DFT results

Formula; Space group; Case; Theory; Remark; ε(+1/0) − E_VBM at ΔV/V = -1.5% (hydrostatic) [eV]; ε(+1/0) − E_VBM at ΔV/V = +1.5% (hydrostatic) [eV]; ε(+1/0) − E_VBM at -2% biaxial (001) strain [eV]; ε(+1/0) − E_VBM for the lowest-energy orientation under [100] uniaxial stress at -1% strain [eV]; ε(+1/0) − E_VBM for the lowest-energy orientation under [100] uniaxial stress at +1% strain [eV]
4H-SiC; P63mc; Au on Si's site, in its lowest form at each charge; HSE06 hybrid DFT; not checked against measurements; 0.575; 0.543; 0.581; 0.558; 0.549